DFT results

When an N atom (in C9H24HfN3; bonded to 2 C and Hf, and to Zr of the surface) of the adsorbed product of the step O-H* + Hf(NEtMe)4 → O-Hf(NEtMe)3* + HNEtMe on hydroxylated m-ZrO2(-111) with 2.3 terminal OH, 2.3 bridging OH and 2.3 H2O per nm² (adsorbate coverage of 0.75 per nm²) is calculated with r2SCAN ΔSCF on r2SCAN+rVV10 geometries (remark: not checked against measurements; the product may have lower forms), the nitrogen 1s core-level shift (CLS) from the N site with 2 C and one Hf as nearest neighbours in an isolated Hf(NEtMe)4 molecule is -0.27 eV, the initial-state contribution to the N 1s core-level shift relative to N bonded to 2 C and Hf in gas-phase Hf(NEtMe)4 is 0.81 eV and the N 1s final-state shift vs. N bonded to 2 C and Hf in TEMAHf vapor is -1.08 eV.

When an N atom (bonded to 1 Al at 1.92 Å and 3 Ga at 1.94 to 1.97 Å; 3.2 Å from the defect's centre; 1.0 Å into the Al0.25Ga0.75N from the interface at the Ga face (0001) of GaN) at an N vacancy (charge +1; 1.6 Å into the GaN from the interface at the Ga face (0001) of GaN) in a stack of pseudomorphic Al0.25Ga0.75N on GaN(0001) is calculated with r2SCAN ΔSCF on HSE06 geometries (remark: atoms' shifts narrowly missed their lab check; one small model of the interface; the alloy is an ordered stand-in), the XPS binding-energy shift of N 1s from the same atom's defect-free value is 0.36 eV.

When an N atom (in C3CoNO4; bonded to O and Co, and to Ir of the surface) of reacted Co(CO)3(NO) (split into C2CoNO3 (on Ir) and CO (on Ir and O)) on Ir(111), with a quarter layer of O in fcc hollows (2×2) (coverage 0.98 per nm²) is calculated with RPBE ΔSCF on r2SCAN+rVV10 geometries (remark: not checked against measurements; other products may be lower), the N 1s CLS with the bare substrate's work function added, vs. gaseous Co(CO)3(NO) (N site bonded to O and Co) is -2.76 eV.

We ran PBEsol ΔSCF on r2SCAN+rVV10 geometries on an N atom (bonded to 2 C and Si, and to Cu of the surface) of intact adsorbed SiMe3(NMe2) on bare Cu2O (111) substrate (adsorbate coverage of 0.81 per nm²) (remark: not checked against measurements; another termination may be more stable; the surface is metastable, as it has a lower form) and found that its shift in nitrogen 1s binding energy from its value for N bonded to 2 C and one Si in N,N-dimethyltrimethylsilylamine vapour is 1.12 eV.

When an N atom (in C4H13N2OSn; bonded to 2 C and Sn, and to Ga of the surface) of the adsorbed product of the step O-Sn(NMe2)3* + H2O → O-Sn(NMe2)2(OH)* + HNMe2 (earlier: Sn(NMe2)4 binds at O-H and loses NMe2 as HNMe2) on hydroxyl-terminated beta-Ga2O3 (010) surface carrying 5.8 OH/nm² at terminal sites and 5.8 OH/nm² at bridging sites (adsorbate coverage of 0.73 per nm²) is calculated with PBEsol ΔSCF on r2SCAN+rVV10 geometries (remark: not checked against measurements; the product may have lower forms), the XPS chemical shift of N 1s relative to nitrogen bonded to 2 C and Sn in gaseous tetrakis(dimethylamino)tin is 0.36 eV.

We ran HSE06 ΔSCF on r2SCAN+rVV10 geometries on an N atom (in C8H25HfN4; bonded to 2 C and Hf; one of 3 alike) of reacted Hf(NMe2)4 (turned into C8H25HfN4 (with H from the slab, on O)) on hydroxylated wurtzite-phase ZnO(10-10) carrying 3.0 terminal and 3.0 bridging OH with 3.0 co-adsorbed H2O per nm² (adsorbate coverage of 0.75 per nm²) (remark: not checked against measurements; other products may be lower) and found that its N 1s BE shift from N attached to 2 C and one Hf in TDMAHf vapor is -0.54 eV.

When an N atom (in CuH3N2; bonded to H, N and Cu) of the adsorbed product of the step O-Cu(hfac)* + N2H4 → O-Cu(NHNH2)* + Hhfac (earlier: Cu(hfac)2 binds at O-H and loses hfac as Hhfac) on α-cristobalite SiO2(101) with 4.9 single silanols per nm² (coverage 0.61 per nm²) is calculated with r2SCAN ΔSCF on r2SCAN+rVV10 geometries (remark: not checked against measurements; the product may have lower forms; less sure, as electrons probably drifted into a level that the hole pulls down; about the mean of a spin-split line), the N 1s binding energy minus that of N bonded to 2 H and N in gaseous N2H4 is 0.04 eV and the final-state contribution to the N 1s core-level shift relative to N bonded to 2 H and N in gas-phase N2H4 is -2.06 eV.

We ran HSE06 ΔSCF on an N atom (bonded to 1 H at 1.03 Å and 3 Si at 1.84 to 1.89 Å; 3.4 Å from the defect's centre; 1.4 Å into the amorphous Si3N4 from the interface) at interstitial H (charge +1; 0.4 Å into the amorphous Si3N4 from the interface) in a stack of (001)Si/Si3N4 structure (remark: atoms' shifts narrowly missed their lab check; one small model of the interface; a bond of the stack has broken) and found that its ΔE_B(N 1s) referenced to the average line position inside the a-Si3N4 layer without the defect is 1.98 eV.

When an N atom (bonded to 2 C and Ta; one of 3 alike) of intact adsorbed Ta(NMe2)5 on bare amorphous InGaZnO4 substrate (adsorbate coverage of 0.86 per nm²) is calculated with HSE06 ΔSCF on r2SCAN+rVV10 geometries (remark: not checked against measurements; one small patch, and a learned potential made the glass; partly dissociated, with a bond stretched by over 18%; at best metastable, as a reacted form is lower; a bond of the surface opens), the N 1s binding energy shift with respect to N bonded to 2 C and Ta in gaseous pentakis(dimethylamido)tantalum, average of 5 such atoms is 0.60 eV.

We ran PBEsol ΔSCF on HSE06 geometries on an N atom (bonded to 4 Si at 1.78 to 1.95 Å; 3.5 Å from the defect's centre; 3.5 Å into the amorphous Si3N4 from the interface at the metal face (0001) of Al0.25Ga0.75N) at an N vacancy (charge +3; 5.3 Å into the amorphous Si3N4 from the interface at the N face (000-1) of Al0.25Ga0.75N) in a stack of Si3N4/Al0.25Ga0.75N (polar faces) (remark: atoms' shifts narrowly missed their lab check; one small model of the interface; includes a wider rearrangement of the stack; atoms move off their sites) and found that its XPS binding-energy shift of N 1s from the same atom's defect-free value is 2.40 eV, its initial-state term of ΔE_B(N 1s) relative to the same atom in the defect-free model is 2.44 eV and its final-state (screening) contribution to the N 1s binding energy shift relative to the same atom in the defect-free structure is -0.04 eV.

When an N atom (in C8H24N4Ta; bonded to 2 C and Ta; one of 3 alike) of the adsorbed product of the step O-H* + Ta(NMe2)5 → O-Ta(NMe2)4* + HNMe2 on hydroxylated m-HfO2(-111) slab with 2.3 singly coordinated and 2.3 bridge-bonded OH groups per nm² of surface (adsorbate coverage of 0.76 per nm²) is calculated with r2SCAN ΔSCF on r2SCAN+rVV10 geometries (remark: not checked against measurements; the product may have lower forms), the N 1s binding energy shift with respect to N bonded to 2 C and Ta in gaseous pentakis(dimethylamido)tantalum, average of 5 such atoms is 0.11 eV, the N 1s ΔE_i, initial-state part, relative to N bonded to 2 C and Ta in gaseous Ta(NMe2)5, averaged over 5 such atoms is 1.03 eV and the final-state contribution to the N 1s core-level shift vs. N bonded to 2 C and Ta in gas-phase Ta(NMe2)5, averaged over 5 such atoms is -0.92 eV.

When the H interstitial neighboring a vacant N site (H_i–Va_N) in wurtzite GaN (charge +2, atom: N with 4 Ga at 1.88 to 2.00 Å, 3.2 Å from the defect) is calculated with HSE06 ΔSCF on r2SCAN geometries (remark: such values missed their lab check; the H fills the vacancy), the N 1s BE shift vs. pristine crystal is 1.00 eV.

When an N atom (bonded to 2 Si at 1.61 to 1.64 Å with an angle of 117°; 0.0 Å from the defect's centre; 4.4 Å into the amorphous Si3N4 from the interface) at an N dangling bond (backed by two Si) (charge -1; 4.4 Å into the amorphous Si3N4 from the interface) in a stack of SiO2-covered Si3N4 is calculated with r2SCAN ΔSCF on HSE06 geometries (remark: atoms' shifts narrowly missed their lab check; one small model of the interface), the ΔE_B(N 1s) referenced to the average line position inside the a-Si3N4 layer without the defect is -2.58 eV.

When an N atom (in C6H18N3Si; bonded to 2 C and Si, and to Pd of the surface; one of 2 alike) of reacted SiH(NMe2)3 (split into C6H18N3Si (on Pd) and H (on Pd)) on clean Pd(111) surface (adsorbate coverage of 0.95 per nm²) is calculated with PBEsol ΔSCF on r2SCAN+rVV10 geometries (remark: not checked against measurements; other products may be lower), the work-function-corrected N 1s BE shift (adsorbate-free surface Φ added) relative to N coordinated to 2 C and one Si in tris(dimethylamino)silane (TDMAS) vapor is 0.25 eV.

We ran PBEsol ΔSCF on HSE06 geometries on an N atom (bonded to 1 Si at 1.78 Å and 3 Ga at 1.88 to 1.96 Å; 1.9 Å from the defect's centre; 0.9 Å into the GaN from the interface) at a Ga dangling bond (backed by three N) (charge +1; 1.0 Å into the GaN from the interface) in a stack of SiO2 layer on the (1-100) surface of GaN (remark: atoms' shifts narrowly missed their lab check; one small model of the interface) and found that its XPS binding-energy shift of N 1s from the same atom's defect-free value is 0.99 eV, its initial-state term of ΔE_B(N 1s) relative to the same atom in the defect-free model is 1.08 eV and its final-state (screening) contribution to the N 1s binding energy shift relative to the same atom in the defect-free structure is -0.09 eV.

When an N atom (bonded to 2 C and Hf) of intact adsorbed Hf(NEt2)4 on clean Ru(0001) surface (adsorbate coverage of 0.63 per nm²) is calculated with r2SCAN ΔSCF on r2SCAN+rVV10 geometries (remark: not checked against measurements; the hole is probably overscreened in this small cell; a charge-transfer final state, so the main line may lie higher), the core-level N 1s binding-energy shift (relative to N bonded to 2 C and Hf in gaseous Hf(NEt2)4, after adding the adsorbate-free surface's work function) is 0.30 eV and the final-state (screening) part of the N 1s shift (relative to N bonded to 2 C and Hf in gaseous Hf(NEt2)4, after adding the adsorbate-free surface's work function) is -1.52 eV.

When the H interstitial neighboring a vacant N site (H_i–Va_N) in hexagonal BN (at the measured lattice, charge 0, atom: N with 3 B at 1.46 to 1.51 Å, 2.4 Å from the defect) is calculated with r2SCAN ΔSCF (remark: such values missed their lab check), the N 1s BE shift vs. pristine crystal is 0.15 eV, the initial-state term of ΔE_B(N 1s) (defective minus perfect crystal) is 0.40 eV and the final-state relaxation contribution to the N 1s BE shift from the perfect-lattice value is -0.25 eV.

When Ga on Al's site next to Li on Al's site in wurtzite AlN in P63mc (charge -2, atom: N with 2 Al at 1.81 Å, 1 Ga at 1.88 Å and 1 Li at 2.01 Å, 1.9 Å from the defect) is calculated with HSE06 ΔSCF on r2SCAN geometries (remark: such values missed their lab check), the N 1s BE shift vs. pristine crystal is -2.01 eV.

We ran r2SCAN ΔSCF on r2SCAN+rVV10 geometries on an N atom (in C4H12HfN2; bonded to 2 C and Hf, and to Ti of the surface) of the adsorbed product of the step Hf(NMe2)3* → Hf(NMe2)2* + NMe2* (earlier: Hf(NMe2)4 dissociates at its bond to NMe2) on bare TiN(100) (coverage 0.86 per nm²) (remark: not checked against measurements; the program warned about the relaxation's electronic state; the product may have lower forms) and found that its BE(N 1s) + Φ(adsorbate-free surface) − BE(N 1s, N bonded to 2 C and Hf in Hf(NMe2)4 gas) is -1.31 eV, its initial-state N 1s CLS (ref.: N bonded to 2 C and Hf in gas-phase TDMAHf, work function Φ of the adsorbate-free surface added) is 0.66 eV and its final-state (screening) part of the N 1s shift (relative to N bonded to 2 C and Hf in gaseous Hf(NMe2)4, after adding the adsorbate-free surface's work function) is -1.97 eV.

We ran r2SCAN ΔSCF on HSE06 geometries on an N atom (bonded to 3 Ga at 1.87 to 1.90 Å; 2.0 Å from the defect's centre; 4.1 Å into the GaN from the interface at the Ga face (0001) of GaN) at a Ga vacancy (charge +3; 3.4 Å into the GaN from the interface at the Ga face (0001) of GaN) in a stack of Al2O3 layer on the (0001) surface of GaN (remark: atoms' shifts narrowly missed their lab check; one small model of the interface; the glass has partly ordered; includes a wider rearrangement of the stack; atoms move off their sites) and found that its XPS binding-energy shift of N 1s from the same atom's defect-free value is -0.68 eV.

We ran r2SCAN ΔSCF on r2SCAN+rVV10 geometries on an N atom (in C6H18N3Ti; bonded to 2 C and Ti, and to Ga of the surface) of the adsorbed product of the step Ti(NMe2)4 → Ti(NMe2)3* + NMe2* on bare GaAs(110) (coverage 0.74 per nm²) (remark: not checked against measurements; the product may have lower forms) and found that its shift in nitrogen 1s binding energy from that of nitrogen bonded to 2 C and Ti in gaseous tetrakis(dimethylamino)titanium is 0.94 eV, its initial-state part of the N 1s shift (relative to N bonded to 2 C and Ti in gaseous Ti(NMe2)4) is 2.64 eV and its final-state (screening) part of the N 1s shift (relative to N bonded to 2 C and Ti in gaseous Ti(NMe2)4) is -1.70 eV.

We ran PBEsol ΔSCF on r2SCAN+rVV10 geometries on an N atom (in C4H12NSi; bonded to 2 C and Si) of the adsorbed product of the step SiH2(NEt2)2 → SiH2(NEt2)* + NEt2* on clean (100) surface of germanium with p(2×2) ordering of buckled dimers (adsorbate coverage of 0.78 per nm²) (remark: not checked against measurements; the product may have lower forms) and found that its N 1s core-level BE shift referenced to N bonded to 2 C and Si in the isolated BDEAS precursor is -0.77 eV.

We ran LAK ΔSCF on r2SCAN geometries on an N atom (bonded to 1 Al at 1.90 Å and 4 Ti at 1.97 to 2.37 Å; bonded to the added Al; in the electrode's outer plane) at Al on Ti's site (1.0 Å outside the electrode's outer plane) in a stack of monoclinic ZrO2(010) between TiN(001) electrodes with 5.5 more O per nm² (remark: atoms' shifts narrowly missed their lab check; one small model of the interface; atoms move off their sites) and found that its XPS binding-energy shift of N 1s from the same atom's defect-free value is -0.10 eV.

When an N atom (bonded to 3 Hf at 2.03 to 2.15 Å and 1 Ti at 2.14 Å; 0.1 Å from the defect's centre; 2.1 Å into the amorphous HfO2 from the electrode's outer plane) at an O vacancy (2.2 Å into the amorphous HfO2 from the electrode's outer plane) in a stack of amorphous HfO2 sandwiched between TiN(001) electrodes is calculated with PBEsol ΔSCF on r2SCAN geometries (remark: atoms' shifts narrowly missed their lab check; one small model of the interface; the stack has a lower, rebuilt form; includes a wider rearrangement of the stack; atoms move off their sites), the XPS binding-energy shift of N 1s from the same atom's defect-free value is -0.26 eV, the initial-state term of ΔE_B(N 1s) relative to the same atom in the defect-free model is -0.80 eV and the final-state (screening) contribution to the N 1s binding energy shift relative to the same atom in the defect-free structure is 0.54 eV.